With r2SCAN+rVV10, we obtain for ThMnPN (P4/nmm, no. 129) a G of 53 GPa and a modulus of elasticity in tension of 132 GPa.
Calculations on Rb2HgBr4 (Pbam, no. 55) with r2SCAN+rVV10 yield a G of 7 GPa and a modulus of elasticity in tension of 20 GPa.
Calculations on MnAu4 (I4/m, no. 87) with DFT (PBE) yield a G of 30.5 GPa and a modulus of elasticity in tension of 85 GPa.
Calculations on Gd3CoRh2Sn3 (P-62m, no. 189) with r2SCAN meta-GGA yield a G of 42 GPa and a modulus of elasticity in tension of 111 GPa.
With r2SCAN meta-GGA, we obtain for Eu(SCN)2 (europium(II) thiocyanate) (C2/c, no. 15) a G of 17 GPa and a modulus of elasticity in tension of 43 GPa.
With r2SCAN+U, we obtain for Cr3Ir4O14 (P42/mnm, no. 136) a G of 113 GPa and a modulus of elasticity in tension of 295 GPa.
Calculations on CeCd2F8 (I-42m, no. 121) with r2SCAN meta-GGA yield a G of 26 GPa and a modulus of elasticity in tension of 72 GPa.
Calculations on Y2ReOs3 (P63/mmc, no. 194) with DFT (PBE) yield a G of 46 GPa and a modulus of elasticity in tension of 130 GPa.